Calculated properties

A La substitutional on Si (La_Si) in sinoite (disilicon dinitride oxide) (under the most favourable growth conditions for the dopant, Δμ_La = -4.06 eV and Δμ_Si = -1.6 eV relative to the elemental phases) was studied in r²SCAN with HSE06 band edges (remark: not converged with the cell's size; not checked against measurements), where its defect formation energy ΔHD,q (q = 0, EF = EV) equals 6.31 eV, its defect formation energy ΔHD,q (q = -1, EF = EV) equals 8.37 eV, its defect formation energy ΔHD,q (q = -2, EF = EV) equals 14.58 eV and its defect formation enthalpy with the Fermi energy at midgap equals 5.06 eV.
Within r²SCAN with HSE06 band edges, interstitial As in HfO2 (Pca21) (in the growth that favours it most, with chemical potentials relative to the elements of 0 eV for As) (remark: a lower state may be missing; not converged with the cell's size; not checked against measurements) is found to have a defect formation energy ΔHD,q (q = +3, EF = EV) of -1.90 eV and a defect formation enthalpy with the Fermi energy at midgap of 7.22 eV.